r2SCAN+rVV10 predicts that Br<sub>6</sub>In<sub>4</sub>Sn (P4/mnc, tetragonal) has an occupation n_5s per In atom of 1.9, a VBM-referenced center of mass of the occupied In 5s partial DOS of -2.85 eV, an occupation n_5p per In atom of 0.9, an occupation n_5s per Sn atom of 1.9, a VBM-referenced center of mass of the occupied Sn 5s partial DOS of -5.05 eV and an occupation n_5p per Sn atom of 1.5. r2SCAN predicts that Ge<sub>6</sub>La<sub>2</sub>Rh (P-3m1, trigonal) has an occupation n_4s per Ge atom of 1.4, a centroid of the occupied Ge 4s PDOS (E<sub>F</sub> = 0) of -8.50 eV, an occupation n_4p per Ge atom of 2.5 and a centroid of the occupied Ge 4p PDOS (E<sub>F</sub> = 0) of -3.27 eV. r2SCAN gives HfTi2ZnN (P4/mmm) an occupation n_5d per Hf atom of 3.2, a centroid of the occupied Hf 5d PDOS (E<sub>F</sub> = 0) of -2.45 eV, an occupation n_3d per Ti atom of 2.9, a centroid of the occupied Ti 3d PDOS (E<sub>F</sub> = 0) of -1.95 eV, an occupation n_3d per Zn atom of 9.9 and a centroid of the occupied Zn 3d PDOS (E<sub>F</sub> = 0) of -7.24 eV. r2SCAN predicts that LuPt<sub>2</sub>Si<sub>2</sub> (I4/mmm, tetragonal) has an occupation n_5d per Lu atom of 2.2, a centroid of the occupied Lu 5d PDOS (E<sub>F</sub> = 0) of -3.40 eV, an occupation n_4f per Lu atom of 14, a centroid of the occupied Lu 4f PDOS (E<sub>F</sub> = 0) of -5.43 eV, an occupation n_5d per Pt atom of 9.0 and a centroid of the occupied Pt 5d PDOS (E<sub>F</sub> = 0) of -4.48 eV. r2SCAN gives Fe<sub>8</sub>Mn (I4/mmm, tetragonal) an occupation n_3d per Mn atom of 5.5, a centroid of the occupied Mn 3d PDOS (E<sub>F</sub> = 0) of -3.81 eV, an occupation n_3d per Fe atom of 6.8 and a centroid of the occupied Fe 3d PDOS (E<sub>F</sub> = 0) of -2.57 eV. r2SCAN gives Ho<sub>11</sub>In<sub>6</sub>Si<sub>4</sub> (I4/mmm, tetragonal) an occupation n_5d per Ho atom of 2.0, a centroid of the occupied Ho 5d PDOS (E<sub>F</sub> = 0) of -1.86 eV, an occupation n_5s per In atom of 1.1, a centroid of the occupied In 5s PDOS (E<sub>F</sub> = 0) of -5.58 eV, an occupation n_5p per In atom of 2.3 and a centroid of the occupied In 5p PDOS (E<sub>F</sub> = 0) of -2.02 eV. r2SCAN gives HoCuPb (P63mc) an occupation n_5d per Ho atom of 2.2, a centroid of the occupied Ho 5d PDOS (E<sub>F</sub> = 0) of -2.63 eV, an occupation n_3d per Cu atom of 9.7, a centroid of the occupied Cu 3d PDOS (E<sub>F</sub> = 0) of -3.48 eV, an occupation n_6s per Pb atom of 1.5 and a centroid of the occupied Pb 6s PDOS (E<sub>F</sub> = 0) of -9.54 eV. r2SCAN gives CoIr<sub>2</sub>Sc<sub>3</sub>Sn<sub>3</sub> (P-62m, hexagonal) an occupation n_5s per Sn atom of 1.4, a centroid of the occupied Sn 5s PDOS (E<sub>F</sub> = 0) of -8.04 eV, an occupation n_5p per Sn atom of 3.0 and a centroid of the occupied Sn 5p PDOS (E<sub>F</sub> = 0) of -3.33 eV. r2SCAN predicts that B<sub>2</sub>CFe<sub>2</sub>Sc<sub>2</sub> (C2/m, monoclinic) has an occupation n_2p per C atom of 3.3 and a centroid of the occupied C 2p PDOS (E<sub>F</sub> = 0) of -4.21 eV. r2SCAN+rVV10 gives C<sub>13</sub>H<sub>8</sub>F<sub>2</sub>N<sub>4</sub>S (C2/c, monoclinic) an occupation n_3p per S atom of 4.5, a VBM-referenced center of mass of the occupied S 3p partial DOS of -1.14 eV, an occupation n_2p per F atom of 5.3 and a VBM-referenced center of mass of the occupied F 2p partial DOS of -6.67 eV. r2SCAN predicts that Al<sub>4</sub>ScSr (F-43m, cubic) has an occupation n_3d per Sc atom of 1.8, a centroid of the occupied Sc 3d PDOS (E<sub>F</sub> = 0) of -1.34 eV, an occupation n_3p per Al atom of 2.4 and a centroid of the occupied Al 3p PDOS (E<sub>F</sub> = 0) of -2.99 eV. r2SCAN predicts that O<sub>4</sub>Rb<sub>2</sub>SrTh (P2/m, monoclinic) has an occupation n_4p per Rb atom of 5.9, a VBM-referenced center of mass of the occupied Rb 4p partial DOS of -10.43 eV, an occupation n_6d per Th atom of 1.5, a VBM-referenced center of mass of the occupied Th 6d partial DOS of -2.03 eV, an occupation n_5f per Th atom of 0.7 and a VBM-referenced center of mass of the occupied Th 5f partial DOS of -1.04 eV.